We ran r2SCAN+rVV10 on Na_1 on monolayer MoSe<sub>2</sub> (remark: may depend on the cell and k-mesh) and found that its nearest-neighbor Se distance at the lowest-energy site is 2.84 Å, its elevation above the unadsorbed surface's outermost atom at the energetically lowest site is 2.07 Å, its net Bader charge at the lowest-energy adsorption site is 0.89 e and its absolute value of the Hirshfeld-projected spin moment on the adatom, most stable site is 0.02 μ_B.